Calculated properties

Within hybrid DFT (HSE06), orthorhombic Fr$_{4}$RbBr$_{5}$(010) surface (space group Immm) (d$_{slab}$ = 10.9 Å) is found to have an ionization potential of 6.3 eV.
tetragonal ordered SrS$_{0.2}$Se$_{0.8}$(100) surface (space group I4/mmm) (d$_{slab}$ = 8.7 Å) was studied in hybrid DFT (HSE06), where its ionization potential equals 4.7 eV.
monoclinic CsH$_{2}$N(110) surface (space group P2$_{1}$/m) (d$_{slab}$ = 9.6 Å) was studied in HSE12s, where its ionization potential equals 3.7 eV.
Within DFT (LDA), triclinic SnZnO$_{2}$(001) surface (space group P$\bar{1}$) (d$_{slab}$ = 22.2 Å) is found to have an ionization potential of 5.6 eV.
Experimentally, PbTiO3 (P4mm) has an ionisation energy of 6.9 eV (valence band maximum relative to vacuum). The (010) surface of PbTiO3 (space group C2/m) (3.8 Å film) was studied in r2SCAN+rVV10, where its ionization potential equals 5.8 eV.
A freestanding sheet of Hf$_{2}$ZrTiSe$_{8}$ was studied in TASK, where its ionization potential equals 5.9 eV.
Within DFT (PBEsol), tetragonal MgHg$_{2}$Zn$_{2}$Te$_{5}$(100) surface (space group I$\bar{4}$m2) (d$_{slab}$ = 8.9 Å) is found to have an ionization potential of 5.1 eV.
Within DFT (LDA), a freestanding sheet of monoclinic ZrTeSe$_{4}$ (space group P2/m) (2L) is found to have an ionization potential of 5.9 eV.
Within vdW-DF2, a sheet of MgMn2Cl6 (space group C2/m) (2 layers) (remark: not the ground state) is found to have an ionization potential of 7.0 eV.
Within MS0, the (010) surface of Al2Si2O7 (space group P21/c) (14.0 Å film) is found to have an ionization potential of 8.1 eV.
Within DFT (PBEsol), the (11-20) surface of MgHg3ZnTe5 (space group R3m) (6.8 Å film) is found to have an ionization potential of 5.1 eV.
Within rMS-RPBEl, the (110) surface of SrCaAuN (space group Cmcm) (10.8 Å film) is found to have an ionization potential of 2.3 eV.
Within hybrid DFT (HSE06), monoclinic LaScO$_{3}$(001) surface (space group P2$_{1}$/m) (d$_{slab}$ = 6.4 Å) is found to have an ionization potential of 6.1 eV.
tetragonal CuAlSe$_{2}$(101) surface (space group P4$_{2}$/m) (d$_{slab}$ = 4.2 Å) was studied in r2SCAN+D3(BJ), where its ionization potential equals 5.4 eV.
The point defect V$_{\mathrm{Sn}}$[0] in a sheet of LiSnBr$_{3}$ (cell size N$_{atoms}$ = 20) was studied in hybrid DFT (HSE06) (remark: doubtful), where its ionization potential equals 6.9 eV.
tetragonal Ti$_{2}$GeO$_{6}$(001) surface (space group P4$_{2}$/mnm) (d$_{slab}$ = 4.4 Å) was studied in r2SCAN+D3(BJ)-ATM, where its ionization potential equals 5.3 eV.
Within DFT (r2SCAN), monoclinic Ba$_{2}$SiO$_{4}$(010) surface (space group P2$_{1}$/m) (d$_{slab}$ = 14.2 Å) is found to have an ionization potential of 5.4 eV.
The (001) surface of perovskite YGaO3 (space group Pnma) (10.5 Å film) was studied in r2SCAN+D3(BJ), where its ionization potential equals 6.4 eV.
rhombohedral BeZn$_{4}$S$_{5}$(11$\bar{2}$0) surface (space group R3m) (d$_{slab}$ = 7.4 Å) was studied in DFT (r2SCAN), where its ionization potential equals 6.4 eV.
trigonal SrMg$_{2}$F$_{6}$(11$\bar{2}$0) surface (space group P$\bar{3}$1m) (d$_{slab}$ = 10.5 Å) was studied in HSE12, where its ionization potential equals 10.4 eV.
orthorhombic ordered Sn$_{0.25}$Si$_{0.25}$Ge$_{0.5}$(110) surface (space group Imm2) (H-terminated 3.9 Å slab) was studied in vdW-DF, where its ionization potential equals 5.8 eV.
monoclinic CdGa$_{2}$GeO$_{6}$(001) surface (space group C2/c) (d$_{slab}$ = 7.9 Å) was studied in PBEsol+D3(BJ), where its ionization potential equals 6.7 eV.
orthorhombic CdHg$_{4}$SeTe$_{4}$(100) surface (space group Imm2) (d$_{slab}$ = 9.1 Å) was studied in HISS, where its ionization potential equals 5.7 eV.
monoclinic PbCd$_{2}$Se$_{3}$(010) surface (space group C2/c) (d$_{slab}$ = 18.5 Å) was studied in DFT (r2SCAN), where its ionization potential equals 4.8 eV.